Sc3Zr3FeSb2 (space group P-62m); r2SCAN+SOC; orbital contribution to the Fe magnetic moment with spins oriented along the c axis 0.031 Bohr magnetons; orbital moment per Sc atom (M ∥ a) 0.000 Bohr magnetons; orbital moment per Fe atom (M ∥ a) 0.036 Bohr magnetons